| Formula | Space group | System | Method | Result |
|---|---|---|---|---|
| MnPd2Ga | Fm-3m, #225 | - | LDA (VWN) | density of states within about 0.2 eV of the Fermi energy 0.505 states/eV per atom; mean Fermi velocity ⟨v_F⟩ 5.983 10⁵ m/s; spin polarisation near the Fermi level -21.89 %; largest local spin magnetic moment μ_spin 3.663 Bohr magnetons |
| Mg2MoInO6 | R3 | +1% biaxial strain in the (0001) plane | HSE06 | largest local spin magnetic moment μ_spin 0.874 Bohr magnetons; E_strained − E_unstrained 2.126 meV/atom; mean in-plane stress (negative in compression) 3.374 GPa |